First-principles data

orthorhombic AuLiP2Sr2 [Pmm2] by HSE06 => ΔEf -0.97 eV atom⁻¹
rhombohedral palladium(II) selenide [R-3m] by HSE06 (remark: doubtful: it includes the strain energy of another functional's geometry) => ΔEf -0.26 eV atom⁻¹
orthorhombic CoCu [Pmma] by TM => ΔEf 0.15 eV atom⁻¹
cubic Pd12Re [Im-3] by HSE06 => ΔEf 0.02 eV atom⁻¹
trigonal SSc6Sn2 [P-3m1] by HSE06 (remark: doubtful: it includes the strain energy of another functional's geometry) => ΔEf -0.80 eV atom⁻¹
BaGaO3 [Pm-3m] by LDA => ΔEf -2.35 eV atom⁻¹
orthorhombic AlIn5N3Sb3 [Amm2] by PBEsol => ΔEf 0.32 eV atom⁻¹
Mg6Pd8BiAs [P2/m] by r2SCAN => ΔEf -0.61 eV atom⁻¹